When substitutional Tl on the Si site at the (5,3) triple Shockley stacking fault on the (0001) plane in hexagonal carborundum (P6_3mc) (4H, Zhdanov sequence towards the Si face, q = -1) is calculated with r2SCAN (VASP), the thallium Bader net charge at the nearest site to the fault plane is 0.8 e, the distance from Tl on the site closest to the fault plane to its nearest C neighbor is 2.160 Å, the off-site shift Δr(Tl) at the site closest to the fault is 0.00 Å, the net atomic charge of Tl from Bader analysis, far from the fault is 0.8 e, the distance from Tl to its nearest C neighbor in the bulk-like region far from the fault is 2.163 Å and the Tl off-site displacement (far from the fault plane) is 0.01 Å.